DFT results

rev-vdW-DF2 gives ScCpCl adsorbed on Sc/Si-terminated ScSi(010) (axes c < a < b) (remark: this method missed its lab check; the program warned about an electronic state) an energy of formation from Sc(s), CH4(g), HCl(g) and H2(g) of 1.20 eV. r2SCAN+rVV10//rev-vdW-DF2 predicts that CHCHCH adsorbed on Ni/Si-terminated NiSi(111) precovered with 13.0 Si per nm² (1.16 nm² cell) (remark: the same calculation in rev-vdW-DF2 missed its lab check on clean surfaces) has a formation energy relative to CH4(g) and H2(g) of 3.10 eV and a shift in adsorption energy vs. the clean surface (positive if weaker) of 0.48 eV. DFT-r2SCAN gives N2 as a molecular interstitial in an amorphous oxide with cation composition In:Zn = 1:1 (at a site beside a void where it rests at charge 0 as an N2 molecule, with N bonded to Zn at 2.36 Å, and N bonded to Zn at 2.37 Å, Fermi level at the conduction band minimum, against N2 gas) (remark: a learned potential made the glass; not checked against measurements; without dispersion; one site in one model) a defect formation energy, q = 0 of 1.70 eV. RPBE//rev-vdW-DF2 predicts that SiH2Cl adsorbed on Si-terminated C54-TiSi2(111) precovered with 17.6 Ti per nm² (1.36 nm² cell) (remark: the same calculation in rev-vdW-DF2 missed its lab check on clean surfaces; the program warned about an electronic state; an adsorbed state may be short-lived) has a ΔE_f (vs. SiH4(g), HCl(g), H2(g)) of -2.71 eV and a shift in adsorption energy vs. the clean surface (positive if weaker) of -2.03 eV. r2SCAN+rVV10//rev-vdW-DF2 gives adsorbed CHCN on Cu(111) (remark: the same calculation in rev-vdW-DF2 missed its lab check) a ΔE_f (vs. CH4(g), NH3(g), H2(g)) of 4.54 eV. RPBE//rev-vdW-DF2 predicts that Al(N(CH3)2)2Cp adsorbed on Al-terminated Al3Ti(110) (remark: the same calculation in rev-vdW-DF2 missed its lab check) has an energy of formation from gaseous Al(N(CH3)2)2Cp of -0.74 eV and an energy of formation from Al(s), CH4(g), NH3(g) and H2(g) of 10.23 eV. DD-PBE0 predicts that O-site N in amorphous Ga-Zn mixed oxide ([Ga]:[Zn] = 1:5) (O site, original bond lengths 1.87 Å (Ga) and 2.02, 2.03, 2.12 Å (Zn), Fermi energy at the CBM, relative to ½N2 and ½O2) (remark: a learned potential made the glass; not checked against measurements, and a related check on crystals missed; one site in one model) has a defect formation energy, q = +1 of 6.59 eV and a defect formation energy, q = -1 of 3.29 eV. DFT-HSE06 predicts that an As vacancy near the interface of Al2O3 on cation-terminated In0.5Ga0.5As(001) (7.9 Å into the In0.5Ga0.5As from interface 2, the lower cation-terminated (001) face of In0.5Ga0.5As against Al2O3, at a site bonded to 2 Ga + 2 In, Fermi level at the VBM of In0.5Ga0.5As, against grey As) (remark: one site in one model; the defect moves or rebonds away from this site; not converged with the cell's size; not checked against measurements) has a formation energy (q = -3) of 5.71 eV. rev-vdW-DF2 predicts that adsorbed CH3CNHCH2 on Rh(111) (remark: this method missed its lab check) has a ΔE_f (vs. CH4(g), NH3(g), H2(g)) of 2.17 eV. optB88-vdW//rev-vdW-DF2 gives the Mo2N(001) slab (β phase, Mo/N termination) with MoNI adsorbed (remark: the same calculation in rev-vdW-DF2 missed its lab check) an energy of formation from Mo(s), HI(g), NH3(g) and H2(g) of -1.65 eV. DFT-r2SCAN gives interstitial O in non-crystalline Ga-Zn oxide of metal ratio Ga:Zn = 1:2 (site with a peroxide configuration at q = 0, one O bonded to two Zn (1.92, 2.08 Å), the other to Ga (1.88 Å) and Zn (2.03 Å), E_F at the CBM, referenced to ½O2) (remark: a learned potential made the glass; not checked against measurements, and a related check on crystals missed; a single hole may be bound too weakly; one site in one model) a defect formation energy, q = -1 of -0.42 eV. DFT-HSE06 predicts that an N vacancy near the interface of a SiO2 layer on the polar faces of GaN (3.9 Å into the GaN from interface 1, the Ga face, (0001), of GaN against SiO2, at a site bonded to 4 Ga, Fermi level at the VBM of GaN, against N2 molecules) (remark: one site in one model; not converged with the cell's size; not checked against measurements) has a formation energy (q = +3) of 0.04 eV.